DFT results

LDA predicts that Al₂InP₃ in Pmn2₁ has a cell volume per atom of 21 Å^3/atom.

SG4 predicts that GaCoMnTa in F4̄3m has a cell volume per atom of 13 Å^3/atom.

r2SCAN predicts that Co₈Pd in I4/mmm (+3% isotropic strain within the (001) plane) has a net spin moment of 1.7 μB/atom.

PET-MAD-S 1.6+D3(BJ) (machine-learned potential) gives Rb3At2IBr3Cl3 in Cm a cell volume per atom of 36 Å^3/atom.

DD-RSH-CAM predicts that CsClF6 in R-3m has a calculated lowest direct bandgap of 7.125 eV.

r2SCAN predicts that Al₃InN₄ in Pm (-1% isotropic strain within the (010) plane) has a cell volume per atom of 11 Å^3/atom.

PET-OMat-S (machine-learned potential) gives CsBe4P3 in P4/mmm a cell volume per atom of 17 Å^3/atom.

HSE06 gives PtRhTa in P6₃/mmc a formation enthalpy of -0.7 eV per atom.